1. Mo3Al (No. 223), Ti-on-Al substitution, rich limits set by the pure elements or spontaneous vacancies, ignoring other compounds: r²SCAN (remark: not checked against measurements) solution energy of Ti under Mo-rich conditions, relative to bulk Ti -0.12 eV, solution energy of Ti under Al-rich conditions, relative to bulk Ti 0.91 eV
2. Ge4SeS3 (No. 2), Sr-on-Ge substitution, an ordered alloy, on the 2i site with 3 S neighbours at a mean 2.44 Å, with the pure elements as reservoirs: HSE (remark: not checked against measurements) E_form (EF at midgap) -3.73 eV, preferred defect charge q with the electron chemical potential at mid-gap 0.00 e, E_form at the VBM (q = 0) -3.73 eV
3. SiHI2 on Si-terminated Mo3Si(110) with a preadsorbed PF3 density of 3.7 × 10¹⁴ cm⁻², 1.35 nm² cell: r2SCAN+rVV10//rev-vdW-DF2 (remark: the same calculation in rev-vdW-DF2 missed its lab check on clean surfaces; the layer rearranges into a higher form than its reference, and a lower one may exist; an adsorbed state may be short-lived) formation energy w.r.t. HI(g) + SiH4(g) + H2(g) -2.51 eV, change in adsorption energy relative to the clean surface (positive = weaker binding) 0.80 eV
4. otherwise bare InN(10-10), reaction Al(CH3)2* → AlCH3* + CH3* (decomposition of an adsorbed fragment; the group's CH3 moves to a surface In atom that is three or more bonds from its site, and its Al atom bonds to a surface N atom that is two bonds from its site) at two bonded surface atoms (In-H and N-Al(CH3)2), 1.61 nm² cell: transition-state theory on RPBE//r2SCAN+rVV10 (remark: r2SCAN+rVV10 missed its lab check on barriers) log10(k/s⁻¹) from an intermediate at 400 °C 11.8, log10(k/s⁻¹) from an intermediate at 550 °C 11.9, log10(k/s⁻¹) from an intermediate at 700 °C 12.0